First-principles data

DD-PBE0 on HSE06 geometries run on rutile GeO2 (space group P4_2/mnm, no. 136), vanadium-on-germanium substitution, charge 0, spin 1/2, about D2h symmetry finished: total spin population on the Ge atoms = 0.03 electrons, total spin population on the O atoms = -0.01 electrons, total spin population on the V atoms = 0.98 electrons